First-principles data

Q: What does PET-OMat-S (machine-learned potential) give for CoCuInSb (cobalt copper indium antimonide) (Pmn2$_1$)?
A: The bulk modulus B$_0$ is 97 GPa.

Q: What does GGA-PBEsol give for K$_3$CrH$_6$ (potassium chromium hydride) (Fm-3m)?
A: The bulk modulus B$_0$ is 25 GPa.

Q: What does r²SCAN give for SrAg$_2$SiTe$_3$Se (P1)?
A: The bulk modulus B$_0$ is 28 GPa.

Q: What does EAM (force field) give for Mo3Cu (Pm-3n)?
A: The bulk modulus B$_0$ is 198 GPa.

Q: What does GGA-PBEsol give for cadmium metastannate (R3c)?
A: The bulk modulus B$_0$ is 163 GPa.
Experiment gives CdSnO3 (phase not stated) a bulk modulus of 185 GPa.

Q: What does rVV10 give for PbZnSeTe (P3m1)?
A: The bulk modulus B$_0$ is 26 GPa.

Q: What does PET-OMat-S (machine-learned potential) give for intermetallic PtCoRh$_4$Al$_6$ (Amm2)?
A: The bulk modulus B$_0$ is 184 GPa.

Task: estimate the PET-OMat-S (machine-learned potential) result for RbK2TiCl6 (R-3).
Answer: bulk modulus B$_0$ 16 GPa

Task: estimate the GGA-PBEsol result for Y$_2$Se$_2$Te (Immm).
Answer: bulk modulus B$_0$ 41 GPa

Q: What does MACE-MPA-0+D3(BJ) (machine-learned potential) give for Ga$_6$Al$_4$As$_5$P$_3$Sb$_2$ (C2)?
A: The bulk modulus B$_0$ is 78 GPa.

Task: estimate the MACE-MPA-0+D3(BJ) (machine-learned potential) result for SnGe2SiO8 (P2/m).
Answer: bulk modulus B$_0$ 223 GPa

Task: estimate the SevenNet-0 (machine-learned potential) result for LaBiO$_2$Se (P2$_1$/m).
Answer: bulk modulus B$_0$ 65 GPa

Q: What does EAM (force field) give for intermetallic Cu$_5$Co$_2$PtNi$_6$ (Cm)?
A: The bulk modulus B$_0$ is 150 GPa.

Task: estimate the GGA-PBEsol result for Cs$_2$NaTiCl$_6$ (cesium sodium titanium chloride) (Fm-3m).
Answer: bulk modulus B$_0$ 23 GPa

Task: estimate the MACE-MPA-0 (machine-learned potential) result for intermetallic Sr$_8$Ag (I4/mmm).
Answer: bulk modulus B$_0$ 12 GPa

Task: estimate the PET-MAD-S 1.6 (machine-learned potential) result for Al8As3PSb4 (R-3m).
Answer: bulk modulus B$_0$ 75 GPa

Task: estimate the PET-OMat-S (machine-learned potential) result for Mg$_4$Nb$_4$Fe$_3$RuNi$_4$ (P-43m).
Answer: bulk modulus B$_0$ 141 GPa

Q: What does GGA-PBEsol give for CoAg2Cu (P3m1)?
A: The bulk modulus B$_0$ is 147 GPa.

Q: What does GGA-PBEsol give for Zr$_3$Ni$_2$Si$_4$ (zirconium nickel silicide) (C2/m)?
A: The bulk modulus B$_0$ is 168 GPa.

Q: What does PET-OMat-S (machine-learned potential) give for intermetallic FePt$_4$Pd$_4$ (I4/mmm)?
A: The bulk modulus B$_0$ is 155 GPa.

Q: What does MACE-MPA-0 (machine-learned potential) give for intermetallic Ni$_5$Co$_3$Cu$_3$ (Cm)?
A: The bulk modulus B$_0$ is 185 GPa.

Task: estimate the SevenNet-0 (machine-learned potential) result for MgZn$_3$S$_2$Se$_2$ (Pm).
Answer: bulk modulus B$_0$ 58 GPa

Q: What does GGA-PBEsol give for intermetallic LaTa$_2$Fe$_3$ (P4/mmm)?
A: The bulk modulus B$_0$ is 167 GPa.

Task: estimate the PET-MAD-S 1.6 (machine-learned potential) result for La3IrPt2 (C2/m).
Answer: bulk modulus B$_0$ 84 GPa